P4/mmm FePt(001) covered by Pm-3m FeRh(100) was studied in r2SCAN+rVV10, where its work of interfacial separation equals 4.09 J m-2, its shortest nearest-neighbor distance across the interface equals 2.30 angstrom and its work function difference (FeRh minus FePt) equals -0.555 eV.
Within r2SCAN+rVV10, P6_3/mmc InSe(0001) covered by C2 Ni5Ge3(100) (remark: this method failed a lab check: work of separation) is found to have a work of interfacial separation of 0.899 J m-2.
P4/mbm Hf3Si2(111) covered by Cmc2_1 WP2(010) was studied in r2SCAN+rVV10, where its work of interfacial separation equals 3.35 J m-2, its shortest nearest-neighbor distance across the interface equals 2.53 angstrom and its work function difference (WP2 minus Hf3Si2) equals 1.15 eV.
Pm-3n W(111) on Fm-3m ThO2(111) was studied in r2SCAN+rVV10 (remark: this method failed a lab check: work of separation), where its work of interfacial separation equals 2.70 J m-2.
Within r2SCAN+rVV10, P63/mmc Ti2AlN(0001) on P63/mmc WS2(0001) (remark: this method failed a lab check: work of separation) is found to have a work of interfacial separation of 1.69 J m-2.
Within r2SCAN+rVV10, I4/mmm MoSi2(001) covered by Pmmn Cu3Sn(001) is found to have a work of interfacial separation of 2.16 J m-2, a shortest nearest-neighbor distance across the interface of 2.37 angstrom and a work function difference (Cu3Sn minus MoSi2) of -0.0258 eV.
Fm-3m CaF2(111) covered by Fm-3m Fe3Si(111) was studied in r2SCAN+rVV10 (remark: this method failed a lab check: work of separation), where its work of interfacial separation equals 1.18 J m-2.
Within r2SCAN+rVV10, Fd-3m ZnGa2O4(111) covered by P4_2/mmc PtS(110) is found to have a work of interfacial separation of 1.71 J m-2, a shortest nearest-neighbor distance across the interface of 2.06 angstrom and an interfacial dipole energy of 1.51 eV.
Fm-3m TiN(100) covered by P4/mmm BaNb7O9(001) was studied in r2SCAN+rVV10, where its work of interfacial separation equals 2.56 J m-2, its shortest nearest-neighbor distance across the interface equals 2.10 angstrom and its work function difference (BaNb7O9 minus TiN) equals 0.310 eV.
Within r2SCAN+rVV10, Fm-3m CaS(100) on P4/nmm LaSF(001), fit 2 is found to have a work of interfacial separation of 0.333 J m-2, a shortest nearest-neighbor distance across the interface of 3.05 angstrom and an interfacial dipole energy of -0.447 eV.
Within r2SCAN+rVV10, Pm-3m PbTiO3(100) covered by P-3m1 CaZn2P2(10-11) is found to have a work of interfacial separation of 1.20 J m-2, a shortest nearest-neighbor distance across the interface of 2.26 angstrom and an interfacial dipole energy of 0.229 eV.
Fm-3m Au(110) on I23 Bi12SiO20(110) was studied in r2SCAN+rVV10 (remark: this method failed a lab check: work of separation), where its work of interfacial separation equals 0.744 J m-2.
Within r2SCAN+rVV10, Im-3m Na(100) on I4/mmm In(001), fit 3 is found to have a work of interfacial separation of 0.868 J m-2, a shortest nearest-neighbor distance across the interface of 3.05 angstrom and a work function difference (Na minus In) of -1.42 eV.
P2_1/c LaTaO4(100) covered by Cmcm CaAg(001) was studied in r2SCAN+rVV10 (remark: this method failed a lab check: work of separation), where its work of interfacial separation equals 1.26 J m-2.
Within r2SCAN+rVV10, Pm-3m Na3OCl(100) covered by Fm-3m CoSi2(111) (remark: this method failed a lab check: work of separation) is found to have a work of interfacial separation of 1.61 J m-2.
Zn(0001) on Y2Si2O7(110) (thortveitite structure) was studied in r2SCAN+rVV10 (remark: this method failed a lab check: a work of adhesion's change between two substrates), where its work of separation (WoS) equals 0.630 J m-2, its work of adhesion W_ad (at most 2γ_metal) equals 0.634 J m-2 and its contact angle (CA) equals 84.3 deg.
Within r2SCAN+rVV10, Fdd2 Au2O3(010) covered by Cc Ga2Se3(010) is found to have a work of interfacial separation of 2.18 J m-2, a shortest nearest-neighbor distance across the interface of 1.89 angstrom and an interfacial dipole energy of -1.04 eV.
Pca2_1 ZrO2(110) covered by R3m GeTe(11-20) was studied in r2SCAN+rVV10, where its work of interfacial separation equals 0.762 J m-2, its shortest nearest-neighbor distance across the interface equals 1.89 angstrom and its interfacial dipole energy equals 1.74 eV.
NaTaO3(001) covered by CuZn(110) was studied in r2SCAN+rVV10 (remark: this method failed a lab check: a work of adhesion's change between two substrates), where its work of separation (WoS) equals 0.790 J m-2, its work of adhesion W_ad (at most 2γ_metal) equals 0.793 J m-2 and its contact angle (CA) equals 121 deg.
Fm-3m LiCl(100) on Pbam Pb3O4(100) was studied in r2SCAN+rVV10, where its work of interfacial separation equals 0.384 J m-2, its shortest nearest-neighbor distance across the interface equals 1.97 angstrom and its interfacial dipole energy equals 0.134 eV.
Within r2SCAN+rVV10, I4_1/a ZrGeO4(112) covered by P6_3/mmc AuSn(10-11) (remark: this method failed a lab check: work of separation) is found to have a work of interfacial separation of 1.16 J m-2.
Within r2SCAN+rVV10, Fd-3m Si(110) covered by Pbam Bi2Al4O9(010) is found to have a work of interfacial separation of 1.42 J m-2, a shortest nearest-neighbor distance across the interface of 1.65 angstrom and an interfacial dipole energy of -1.99 eV.
Within r2SCAN+rVV10, Fd-3m Si(110) covered by P-3m1 Mg3Nb6O11(11-20) is found to have a work of interfacial separation of 1.82 J m-2, a shortest nearest-neighbor distance across the interface of 1.67 angstrom and an interfacial dipole energy of -1.09 eV.
Fd-3m HfW2(100) covered by R-3c Ti2O3(01-12) was studied in r2SCAN+rVV10, where its work of interfacial separation equals 3.19 J m-2, its shortest nearest-neighbor distance across the interface equals 2.19 angstrom and its work function difference (Ti2O3 minus HfW2) equals -0.967 eV.
I-42d AgGaS2(101) covered by Fm-3m Pt(110) was studied in r2SCAN+rVV10 (remark: this method failed a lab check: work of separation), where its work of interfacial separation equals 2.06 J m-2.
Im-3m W(110) on P21/m TaS3(10-1) was studied in r2SCAN+rVV10, where its work of interfacial separation equals 1.78 J m-2, its shortest nearest-neighbor distance across the interface equals 2.31 angstrom and its work function difference (W minus TaS3) equals 0.209 eV.
Ta2C(01−11) covered by Bi(0001) was studied in r2SCAN+rVV10, where its work of separation (WoS) equals 1.33 J m-2, its work of adhesion W_ad (at most 2γ_metal) equals 0.622 J m-2, its contact angle (CA) equals 0 deg and its interfacial separation equals 2.40 angstrom.
Within r2SCAN+rVV10, Ia-3 Sc2O3(110) covered by P2_1/m ZrS3(001) is found to have a work of interfacial separation of 0.515 J m-2, a shortest nearest-neighbor distance across the interface of 2.80 angstrom and an interfacial dipole energy of -0.191 eV.
Within r2SCAN+rVV10, Fm-3m CeO2(111) on Pmn21 Cu2HgSiSe4(010) is found to have a work of interfacial separation of 0.725 J m-2, a shortest nearest-neighbor distance across the interface of 1.93 angstrom and an interfacial dipole energy of -0.343 eV.
Ti-terminated Ti2GaC(0001) covered by NiAl(110) was studied in r2SCAN+rVV10, where its work of separation (WoS) equals 4.19 J m-2, its work of adhesion W_ad (at most 2γ_metal) equals 4.00 J m-2, its contact angle (CA) equals 0 deg and its interfacial separation equals 2.27 angstrom.
F-43m BN(110) covered by Pa-3 RuTe2(110) was studied in r2SCAN+rVV10, where its work of interfacial separation equals 0.451 J m-2, its shortest nearest-neighbor distance across the interface equals 2.37 angstrom and its interfacial dipole energy equals -0.344 eV.
Pm-3m LaZn(111) covered by Im-3m Na(110), coincidence cell 4 was studied in r2SCAN+rVV10, where its work of interfacial separation equals 0.958 J m-2, its shortest nearest-neighbor distance across the interface equals 2.90 angstrom and its work function difference (Na minus LaZn) equals -0.508 eV.